{"compound": "PtPdHgIn", "space_group": "Pmmm", "system": "16 GPa", "method": "r²SCAN", "remark": "doubtful", "average Fermi velocity [10⁵ m/s]": 7.366}
{"compound": "Sr2ScRuO6", "space_group": "C2/m", "method": "HSE", "volume per atom [Å³/atom]": 12.6}
{"compound": "MgMnIrPt", "space_group": "F-43m", "method": "r²SCAN", "remark": "not the ground state", "electronic DOS in a window of about ±0.2 eV centered on the Fermi energy [states/eV per atom]": 0.525, "average Fermi velocity [10⁵ m/s]": 4.427, "spin polarization near the Fermi level [%]": 44.63, "Hill-averaged shear modulus GH [GPa]": 73.19, "Young's modulus (Voigt–Reuss–Hill average) [GPa]": 191.6, "elastic stiffness coefficient c11 [GPa]": 218.4}
{"compound": "Ba2PbRu3O9", "space_group": "R-3m", "method": "SevenNet-l3i5 (machine-learned potential)", "enthalpy of formation [eV/atom]": -1.48}
{"compound": "CoCu8", "space_group": "I4/mmm", "method": "SevenNet-0 (machine-learned potential)", "lowest optical-branch frequency at the BZ center (negative for an imaginary mode) [cm⁻¹]": 123.5}
{"compound": "Cd2ZnSSe2", "space_group": "Cmc21", "system": "+2.4% [100] uniaxial strain, lateral dimensions fixed", "method": "HSE", "mean NN distance [angstrom]": 2.483, "shortest Se–neighbor distance in the first coordination shell [angstrom]": 2.500, "distance from selenium to the furthest atom in its first coordination sphere [angstrom]": 2.685}
{"compound": "Co4SSe2Te", "space_group": "C222", "method": "PET-OMat-S (machine-learned potential)", "volume per atom [Å³/atom]": 17.4}
{"compound": "Ge4SiC3", "space_group": "Pmm2", "system": "4 GPa", "method": "GFN1-xTB (tight binding)", "calculated band gap [eV]": 0.00}
{"compound": "Ca4As2ClI", "space_group": "R3m", "system": "ordered R3m structure with 20% unlike-atom pairs", "method": "r²SCAN", "mass per unit volume [g/cm^3]": 3.314, "mean NN distance [angstrom]": 2.955}
{"compound": "BaCaCo2Si2", "space_group": "P4mm", "method": "r²SCAN", "electronic DOS in a window of about ±0.2 eV centered on the Fermi energy [states/eV per atom]": 0.525}
{"compound": "3R-niobium disulfide", "system": "under uniaxial strain of +3% in the [11-20] direction", "method": "r2SCAN+D3(BJ)", "average Fermi velocity [10⁵ m/s]": 2.197, "energy difference ΔE with respect to the unstrained lattice [meV atom⁻¹]": 7.896, "tension-positive uniaxial stress [GPa]": 4.274}
{"compound": "CuPtCo2O4", "space_group": "P2/m", "method": "DFT-LDA", "electronic DOS in a window of about ±0.2 eV centered on the Fermi energy [states/eV per atom]": 0.313}